Simulation summary

Crystal	Case	Theory	Remark	Result
an O vacancy with added 2 F near the interface of amorphous HfO2 on amorphous In3GaZn2O8	0.5 Å into the amorphous In3GaZn2O8 from interface 2	r²SCAN	one site in one model; not checked against measurements	binding energy (positive if bound) relative to 2 free F atoms (charge 0 before and after) 10.64 eV
defect complex V_O + 2 F near the heterointerface of an amorphous Al2O3 film on amorphous InGaZn4O7	5.2 Å from interface 1 on the amorphous Al2O3 side	r²SCAN	one site in one model; a nearby site is lower; a lower state of another sort isn't counted; includes a wider rearrangement of the stack; a lower structure may be missing; not checked against measurements	binding energy (positive if bound) relative to 2 free F atoms (Fermi level at the VBM of amorphous InGaZn4O7) 6.29 eV; binding energy (positive if bound) relative to 2 free F atoms (Fermi level at mid-gap of amorphous InGaZn4O7) 7.61 eV; binding energy (positive if bound) relative to 2 free F atoms (Fermi level at the CBM of amorphous InGaZn4O7) 8.93 eV